Calculated properties

Task: estimate the r2SCAN+D3(BJ) result for calcium fluoride (space group P42/mnm, no. 136) (remark: doubtful: it includes the strain energy of another functional's geometry).
Answer: formation enthalpy -4.2 eV per atom
When CaF2 (Fm-3m) is measured, the formation enthalpy is -291.5 kcal/mol (298 K).